1. Na3Cu3P2Se7S in P1: PBEsol+D3 (remark: doubtful: it includes the strain energy of another functional's geometry) formation energy per atom -0.40 eV atom⁻¹
2. NaScGe2O6 in C2/c: r²SCAN+D3(BJ)-ATM formation energy per atom -2.46 eV atom⁻¹
3. WReS4 in Pmmn, sheet, 2 layers: rVV10 cleavage energy E_cl 0.52 J m⁻²
4. LiCo2O4 (lithium cobalt oxide) in Fd-3m, neutral Co-on-Li antisite defect, periodic cell with 28 atoms: PBEsol density of electronic states g(E) within roughly 0.4 eV on either side of the Fermi level 0.751 states/eV per atom, spin polarization around the Fermi energy -43.01 %, total spin magnetic moment of the cell 5.968 μB, maximum atom-resolved spin moment 2.332 μB
5. CsKAgSb (cesium potassium silver antimonide) in Ama2, (110) slab, 10.2 Å thick: HISS IP 2.40 eV
6. Li2ZnHfS4 (lithium zinc hafnium sulfide) in P-42m: vdW-DF3-opt2 formation energy per atom -1.35 eV atom⁻¹
7. TaRhCo4 in F-43m, Ni substituting for Co, 1 in 16: r2SCAN a-axis lattice constant 6.654 angstrom, ⟨d⟩ from the doped site to its 6 NNs 2.372 angstrom, lattice volume change on a per-atom basis -0.204 %
8. intermetallic CePtZn in Pnma: PBEsol density of electronic states g(E) within roughly 0.4 eV on either side of the Fermi level 2.979 states/eV per atom, maximum atom-resolved spin moment 0.009 μB, spin polarization around the Fermi energy 6.52 %